* Zn₃S₂Se (P6₃mc, No. 186), at 2 GPa: HSE06 calculated band gap 2.90 eV
* IrCoRhV (Pmmm, No. 47), +1.6% biaxial strain in the (001) plane: MGGAC calculated band gap 0.00 eV
* CdBr2, sheet, +2% uniaxial strain in its plane, at right angles to a shortest lattice vector, other dimensions held: WC calculated band gap 3.18 eV
* Y2ScInN4 (Fmmm): r2SCAN calculated band gap 1.26 eV
* CSe₂ (P4₂/mnm, No. 136), at 2 GPa: r2SCAN0 calculated band gap 3.31 eV
* Ag₅S₂Cl (C2/m, No. 12): GW (G0W0 from HSE06) calculated band gap 2.14 eV
* BiSb3P4Se4 (P1), on the lattice of BiSb3P4S4: HSE06+D3(BJ) calculated band gap 0.91 eV
* InSeO₃Cl (P2₁/m, No. 11): r2SCAN calculated band gap 3.27 eV
* Ti2Se (P63/mmc), on the lattice of Hf2Se: AM05 calculated band gap 0.00 eV
* GaAl₃N₃P (Pm, No. 6): mBJ calculated band gap 1.37 eV
* Cu₃Nb₂Ti₂ (P3m1, No. 156): r2SCAN+SOC calculated band gap 0.00 eV
* AlIn₂As₃ (P-3m1, No. 164): r2SCAN calculated band gap 0.00 eV